{"compound": "P63/mmc InSe(0001) on P63mc CdS(10-10)", "method": "r2SCAN+rVV10 with HSE06 band edges", "barrier height for holes going from InSe to CdS [eV]": 0.359, "barrier height for electrons going from CdS to InSe [eV]": -0.711}